FeSi-type OsSi (space group P2$_{1}$3), temperature: 300 by r2SCAN+rVV10 -> r2SCAN-BTE phonon thermal conductivity at 300 K, maximised over all directions 17.23 W/m·K, smallest principal value of the lattice thermal conductivity tensor at 300 K from the Boltzmann transport equation with r²SCAN 17.23 W/m·K, κ$_{ph}$ anisotropy ratio (max/min, 300 K, r2SCAN-BTE) 1.00, average lattice thermal conductivity κ$_{L}$ at 300 K without isotope scattering (Boltzmann transport equation, r2SCAN) 17.52 W/m·K, r2SCAN BTE mode-averaged phonon linewidth normalized by frequency at 300 K 0.5 %, r2SCAN BTE mean free path Λ$_{50}$ at 50% thermal conductivity accumulation at 300 K 50.0 nm
NdBi$_{2}$O$_{4}$Cl (space group P4/mmm), temperature: 300 by r2SCAN+rVV10 -> r2SCAN-BTE phonon thermal conductivity at 300 K, maximised over all directions 10.09 W/m·K, average lattice thermal conductivity κ$_{L}$ at 300 K without isotope scattering (Boltzmann transport equation, r2SCAN) 7.30 W/m·K, relative weight of four-phonon processes in the scattering of heat-conducting phonons at 300 K (r2SCAN Boltzmann transport) 9 %, r2SCAN BTE mean free path Λ$_{50}$ at 50% thermal conductivity accumulation at 300 K 29.5 nm